DFT results

Compound	Method	Remark	std. dev. of the charge-state transition level ε(+2/0) over sites [eV]	Site-to-site standard deviation of the +2/0 thermodynamic transition level, allowing any energy-lowering hop in each charge state [eV]	Site-to-site spread (SD) of the +2/0 CTL, both charge states held at one site [eV]
oxygen vacancy (V_O) in amorphous indium gallium magnesium oxide with In:Ga:Mg = 1:1:1	HISS	a learned potential made the glass; not checked against measurements; at some sites another trap is over 1 eV lower	0.36	0.27	0.41